Simulation summary

PBEsol ΔSCF on r²SCAN+rVV10 geometries predicts that a C atom (in a molecule with no bond to the surface; bonded to 3 H and N; one of 3 alike) of intact adsorbed NMe3 on hydroxylated α-cristobalite SiO2(101) (single silanols, 4.9 OH/nm²) (adsorbate coverage of 0.61 per nm²) (remark: its lab check passed, but had no case like this) has a core-level C 1s binding energy (from the vacuum level of the adsorbate-free surface, calibrated to one measured line) of 291.55 eV.
r²SCAN ΔSCF on r²SCAN+rVV10 geometries gives a C atom (bonded to 3 H and C; 2.5 Å above the adsorbate-free surface's top heavy atom) of intact adsorbed acetylacetone (enol) on Mo(110) with one threefold-site O atom per two top-layer Mo atoms (2×1 periodicity) (adsorbate coverage of 0.89 per nm²) (remark: its lab check passed, but had no case like this; at best metastable, as a reacted form is lower) a core-level C 1s binding energy (from the Fermi level, calibrated to one measured line) of 284.95 eV.